At the LDA level, orthorhombic Pca2_1 HfO$_2$ with Gd and Si on 6.25% and 3.12% of the cation sites and compensating V_O on 1.56% of the O sites (stress-free, one quasi-random Hf29Gd2SiO63 cell, uniform polarization reversal with the polar and spacer layers swapping roles) (remark: not checked against measurements; includes an atom's hop to another site) shows an energy difference between the reversed and initial states at fixed dopant positions of 21.7 meV per formula unit and a spontaneous polarization P$_s$ (half the switched charge along c) of 47.1 μC cm⁻².

At the r2SCAN-D4/SMD//B3LYP-D4 level, B(OH)$_2$–NHSiH$_3$ + H2O (aqueous B–N cleavage, SiBN cluster model) (3 further explicit waters, in pure water, associative path) (remark: this method missed its lab check; the change with temperature is unreliable) shows a log10(k$_{Eyring}$/s⁻¹) per bond at 80 °C in pure water of 1.8 and a log10(k$_{Eyring}$/s⁻¹) per bond at 160 °C in pure water of 2.1.

According to RPBE-D3//r2SCAN+rVV10, adsorbed Si$_2$Cl$_6$ on a hydroxylated rutile SnO$_2$(110) slab with 4.7 terminal OH and 4.7 bridging OH per square nanometre (coverage 0.78 per nm², intact) (remark: not checked against measurements; depends on the slab's thickness; at best metastable, as a reacted form is lower in r2SCAN+rVV10) has an energy of adsorption, negative when adsorption is favorable of -0.51 eV.

At the ωB97M-V//ωB97X-D3(BJ) level, gaseous HfH(NMe2) (name: (dimethylamido)hydridohafnium) shows a Hf 5d contribution to the orbital occupied by the extra electron at the optimized anion geometry of 95 %, an excess-electron MO fraction outside the free atoms' occupied AO shells (optimized anion) of 5 % and an RMS orbital radius of the additional electron in the relaxed negative ion of 1.6 Å.

At the HSE06 level, a Cd substitutional on Hf (Cd$_\text{Hf}$) in m-HfO$_2$ (net spin 1 μB at charge -1 and 0 μB at charge -2) (remark: one charge is never the lowest (negative U); such energies were too low in their lab check) shows a vertical emission energy for recombination of a conduction band electron with the defect in charge state -1 of 3.32 eV and an E$_{opt}$ (vertical), electron photoionization to the conduction band from charge -2 of 5.54 eV.

According to r2SCAN, InP:Be (F-43m, [Be] = 1.2×10²¹ cm⁻³, 6.25% of the In sublattice) (periodic array of neutral dopants, at the undoped r2SCAN+rVV10 lattice, no spin-orbit coupling) (remark: not checked against measurements) has an rms hole–defect scattering matrix element of the dopant multiplied by supercell volume Ω, for q = 0.76 Å⁻¹ at 0.25 eV from the valence band maximum of 4 eV Å³.

According to B3LYP-D4/C-PCM, the fourth transition state in the aqueous cleavage of the Si-Sn bond of SiH2(OH)-SnH3 (a cluster model of SiGeSn) by HF2⁻ (3 further explicit waters, etchant at 1 mol/L, direct path with no adduct; at this point: 2 H transfers) has a Si(central)–Sn(leaving) bond length of 5.852 Å and a magnitude of the unstable-mode frequency of 1301 cm^-1.

At the RPBE//rev-vdW-DF2 level, the reaction CH3CO* → CH3* + CO* on Mo(321) shows a forward barrier E$_a$,fwd, referenced to the adsorbed reactant of 1.12 eV.

According to HSE06 on r2SCAN geometries, an O atom (bonded to 2 In and 1 Ga; 3.78 Å from the defect) at an O vacancy holding two H (charge 0; as two H on metals; the missing O was bonded to 2 In and 1 Ga; nearest metals Ga at 1.9 Å, In at 2.1 Å, In at 2.2 Å, Ga at 3.6 Å and In at 3.7 Å) in amorphous oxide of In and Ga in the atomic ratio 1:1 (remark: such values missed their lab check; a learned potential made the glass; the sign means little, as η is near 1) has a ¹⁷O quadrupole coupling constant (C_Q) of 2.56 MHz.

According to PBE0-D3(BJ)/SMD//B3LYP-D4, Si-N bond scission by aqueous H$_3$PO$_4$ in Si(OH)$_3$-NHSiF$_3$ (a model cluster for Si3N4) (3 further explicit waters, etchant at 1 mol/L, associative path) (remark: this method missed its lab check) has a ΔG(INT3, adduct) vs. separated reactants at 25 °C of 58.0 kJ/mol, a Gibbs energy of the fourth transition state relative to the separated reactants (Si-N breaks and 2 H transfers, 25 °C) of 59.3 kJ/mol and a G(product complex) − G(separated reactants) at 25 °C of -14.9 kJ/mol.

At the HSE06//r2SCAN+rVV10 level, the removal of one surface atom as SiCl(g) on Si(111), H-capped at every top Si atom, with Cl in place of 0.9 H per nm² (1.15 nm² cell) (remark: not checked against measurements; an upper bound) shows an energy required for removal at the least strongly held site found, any ligands being taken from the surface of 6.28 eV.

According to r2SCAN on r2SCAN+rVV10 geometries, a surface Rh atom (bonded to 9 Rh, and to C of the adsorbate; 0.1 Å above the adsorbate-free surface's top heavy atom; one of 2 alike) beside intact adsorbed CF2 on adsorbate-free Rh(111) (coverage 1.01 per nm²) has a Rh Bader charge (ground state) of 0.04 e and a q$_{Bader}$(Rh) with the core hole (hole charge included) of -0.08 e.

According to HSE06 on r2SCAN geometries, an O atom (bonded to 2 In, 1 Ga and 1 Zn; to 3 In and 1 Ga without the defect; 2.75 Å from the defect) at interstitial H (charge -1; as a hydroxyl; nearest metals Zn at 2.4 Å, Ga at 2.5 Å, In at 2.7 Å, In at 2.7 Å and In at 2.7 Å) in amorphous 2:1:3 indium-gallium-zinc oxide (remark: such values missed their lab check; a learned potential made the glass; metals trap two of the electrons, and in HSE06 such forms are almost never as stable as charge +1; includes a lasting rearrangement of the glass) has a ¹⁷O quadrupole coupling constant (C_Q) of 4.27 MHz.

According to HSE06 on r2SCAN geometries, shear displacement of 1/3[2$\bar{1}$$\bar{1}$0] across the (0001) slip plane in hexagonal ZnS (#186) (in the shuffle set) (remark: not checked against measurements) has an unstable stacking energy, atoms relaxed laterally as well as along the fault normal of 855 mJ/m².

At the r2SCAN+rVV10 level, trisilylamine adsorbed on 4H-SiC(0001), with one OH on each top Si atom (coverage 1.02 per nm², intact) (remark: not checked against measurements; an idealized termination) shows an energy of adsorption, negative when adsorption is favorable of -0.47 eV.

According to transition-state theory on rev-vdW-DF2//r2SCAN+rVV10, the reaction [C2H3O2]* + HfCp(OMe)3 → OMe* + [C2H3O2]Hf(C5H5)(OMe)2 (HfCp(OMe)3 = (cyclopentadienyl)trimethoxohafnium) at a full inhibitor layer of acetic acid (bound by AcOH + NH2* → C2H3O2* + NH3; 4.3 per nm²), less one molecule per cell, on amorphous Si$_3$N$_4$, surface groups: 4.3 NH$_2$/nm² + 4.3 NH/nm² (1.16 nm² cell, gas at 10 Pa) (remark: not checked against measurements; its edge-sharing tetrahedra may be unusually reactive; one patch of a glass that a learned potential made; the slab has a lower form; with estimated vibrations) has a log10 of the site-normalized net reaction rate in s⁻¹ at 150 °C, with competing channels neglected of -17.1, a log10 of the site-normalized net reaction rate in s⁻¹ at 250 °C, with competing channels neglected of -15.1 and a log10 of the site-normalized net reaction rate in s⁻¹ at 350 °C, with competing channels neglected of -13.7.

At the PBE0-D3(BJ)//ωB97X-D3(BJ) level, gaseous SO2 (name: sulfur dioxide) (remark: not checked against measurements) shows an adiabatic ionisation energy of 12.21 eV, an E(neutral) − E(anion) with both at the neutral equilibrium geometry of 0.94 eV and a vertical detachment energy (VDE) of the anion of 1.60 eV.

According to PBEsol ΔSCF on r2SCAN+rVV10 geometries, an N atom (bonded to O, and to 3 Ru of the surface) of intact adsorbed NO on adsorbate-free Ru(0001) (coverage 0.99 per nm²) (remark: not checked against measurements) has a ΔE$_B$(N 1s) relative to N bound to 3 H in NH$_3$(g), with the adsorbate-free work function φ added to the Fermi-referenced E$_B$ of -0.32 eV.

At the HSE06 level, As on Si's site next to interstitial F in α-quartz SiO2 (P3221) (charge -1, spin 1/2, about C1 symmetry, nucleus: O with 1 Si at 1.60 Å and 1 As at 1.86 Å, 1.86 Å from the atom with the most spin) (remark: this charge is never the stable one) shows an a$_{iso}$(¹⁷O) of -79.8 MHz, an anisotropic ¹⁷O hyperfine coupling constant b (A∥ = a + 2b) of -21.7 MHz, a nuclear quadrupole coupling constant of ¹⁷O of -6.19 MHz, an EFG asymmetry parameter η of 0.58, a ∫(ρ↑ − ρ↓) dV over the atom's Voronoi cell of 0.130 electrons and a s-orbital spin population in the atom's PAW sphere of 0.010 electrons.

According to optB88-vdW//rev-vdW-DF2, the reaction SiH2F2* → SiHF2* + H* on Ir(111) (remark: the same calculation in rev-vdW-DF2 missed its lab check; it probably has a faster way to split; no saddle, as the path falls straight to the products; a reactant or product has no intact minimum) has a highest energy on the proposed pathway, relative to the vapor-phase reactant of -1.23 eV.

At the PBEsol on HSE06 geometries level, Al on Si's site next to a vacancy of N in Si2N2O (Cmc21) (charge -1, spin 1/2, about C1 symmetry, nucleus: Si with 1 O at 1.65 Å and 2 N at 1.74 to 1.77 Å, 2.99 Å from the atom with the most spin) shows a ∫(ρ↑ − ρ↓) dV over the atom's Voronoi cell of 0.276 electrons.

At the TASK on r2SCAN geometries level, 4H-SiC:As (P63mc, [As] = 1.3×10²¹ cm⁻³, 2.78% of C sites) (periodic array of neutral dopants, site beside 4 Si (hexagonal), at the undoped r2SCAN lattice, site symmetry 3m, no spin-orbit coupling) (remark: not checked against measurements; another form is close in energy, and other methods may prefer it) shows an electron Fermi energy (E$_F$ − E$_c$) from the unperturbed host band structure at the same carrier concentration of 0.431 eV and a N(E$_F$) of the undoped host with rigid bands filled to the same electron concentration of 7.2e+21 per eV per cm³.

According to HSE06, a S substitutional on O (S$_\text{O}$) in monoclinic ZrO$_2$ (on the O site with 3 Zr neighbours at a mean 2.09 Å, net spin 1 μB at charge +1 and 0 μB at charge 0) (remark: it has rearranged away from the named sites; one charge is never the lowest (negative U); such values missed their lab check) has a reorganisation energy λ for q = +1, starting at the q = 0 equilibrium geometry of 1.04 eV, a Huang–Rhys factor on the q = +1 potential energy surface, starting from the q = 0 structure of 28, an effective phonon energy ħΩ in charge state +1, along the +1/0 configuration coordinate of 31 meV, a reorganisation energy λ for q = 0, starting at the q = +1 equilibrium geometry of 1.44 eV, a Huang–Rhys factor on the q = 0 potential energy surface, starting from the q = +1 structure of 35 and an effective phonon energy ħΩ in charge state 0, along the +1/0 configuration coordinate of 36 meV.

At the harmonic transition-state theory on RPBE//rev-vdW-DF2 level, Al(CH3)Cl2* → AlCl2* + CH3* on Al/Ni-terminated NiAl(110) shows a decadic logarithm of the forward rate coefficient in s⁻¹ at 200 °C of 4.7, a decadic logarithm of the forward rate coefficient in s⁻¹ at 300 °C of 6.1, a decadic logarithm of the forward rate coefficient in s⁻¹ at 400 °C of 7.0, a 300 °C reverse rate constant per site at unit coverages, log10(k/s⁻¹) of 11.0 and a log10 of the probability of reaction per surface impingement from the gas at 300 °C of -6.1.

According to optB88-vdW//rev-vdW-DF2, dissociation of adsorbed SiI$_2$CH$_3$ into SiICH$_3$* and I* on Si-terminated Mo$_3$Si(110) (remark: the same calculation in rev-vdW-DF2 missed its lab check) has a forward barrier E$_a$,fwd, referenced to the adsorbed reactant of 0.18 eV.

According to binary-encounter-Bethe (BEB) theory on Hartree-Fock orbitals with an ωB97M-V threshold, gaseous ZrOI2 (name: diiodooxozirconium) (remark: not checked against measurements; Hartree-Fock's electronic state may differ from DFT's) has a total cross section for ionization by electron impact at 10 eV of 0.0202 Å², a total cross section for ionization by electron impact at 12 eV of 1.11 Å², a total cross section for ionization by electron impact at 15 eV of 3.92 Å², a total cross section for ionization by electron impact at 20 eV of 7.88 Å², a total cross section for ionization by electron impact at 30 eV of 12.2 Å² and a total cross section for ionization by electron impact at 50 eV of 14.9 Å².

According to rev-vdW-DF2 on r2SCAN+rVV10 geometries, the reaction Si-N + HF → Si-F + H-N of one molecule with one Si-N bond in a-SiCN:H with 39 at.% H (modeled as Si$_{36}$N$_{22}$C$_{28}$H$_{54}$) (lowest found in a search over such bonds) (remark: barely checked against measurements; the glass is a bond-switching model; probably about 0.2 eV too low, to judge by coupled cluster on molecules; the molecule may have easier ways to react) has a barrier height ΔE‡ relative to the infinitely separated molecule and glass of -0.33 eV.

At the RPBE//rev-vdW-DF2 level, CH$_3$CH(CH$_3$)NC(CH$_3$)NC(CH$_3$)CH$_3$* → CH$_3$CH(CH$_3$)NC(CH$_3$)NC(CH$_2$)CH$_3$* + H* on Cu(111) (remark: the reactant is unbound in this method, so this means little) shows a forward barrier E$_a$,fwd, referenced to the adsorbed reactant of 0.47 eV.

According to a collision-limit estimate on ωB97M(2)//PBE0-D3(BJ), the gas-phase reaction TaMeCl4 → TaCl4 + Me (remark: not checked against measurements) has a log₁₀ of the upper-bound high-pressure-limit rate coefficient in s⁻¹ at 200 °C of -7.4, a log₁₀ of the upper-bound high-pressure-limit rate coefficient in s⁻¹ at 300 °C of -2.9 and a log₁₀ of the upper-bound high-pressure-limit rate coefficient in s⁻¹ at 400 °C of 0.2.

At the r2SCAN level, an O atom (bonded to 1 In, 1 Ga and 1 Zn at 1.80 to 2.07 Å) in amorphous In-Ga-Zn oxide (In:Ga:Zn = 2:1:1) (defect-free, quenched sample 1) (remark: such values missed their lab check; a learned potential made the glass; the sign means little, as η is near 1) shows a ¹⁷O quadrupole coupling constant (C_Q) of 4.16 MHz and an EFG asymmetry parameter η of 0.90.

At the PBEsol level, antipolar orthorhombic (Pbca) HfO2 with Al on 6.25% of the cation sites and compensating vacancies on 1.56% of the O sites (clamped to the polar phase's (111) plane at +2% biaxial strain, in its own lowest orientation, one quasi-random Hf30Al2O63 cell) (remark: not checked against measurements) shows a minimum pseudocubic lattice parameter of 5.033 Å, an intermediate pseudo-cubic cell parameter of 5.051 Å and a length of the longest pseudocubic cell edge of 5.241 Å.

According to HSE06-D3(BJ)//r2SCAN+rVV10 with a ωB97M-V cluster correction, the etch step (*Ge)3GeH + H2O(g) + NH3(g) → (*Ge)3Ge(OH) + H2(g) + NH3(g) (H2O replacing H, with NH3 as the proton's relay) on Ge(111) with a monolayer of H (one on each outermost Ge atom) (1.25 nm² cell) (remark: not checked against measurements) has an E$_{coads}$ (both molecules before reaction, negative when bound) of -0.53 eV, a net energy change from isolated reactants to isolated products of 0.06 eV, a relative energy of the adsorbed product state (separated reactants = 0) of -0.23 eV and a combined desorption energy of the two volatile products of 0.29 eV.